Bi2SeTe2, sheet, two layers, parallel, Te over Se; PBE+D3(BJ); E_vac − E_CBM 4.55 eV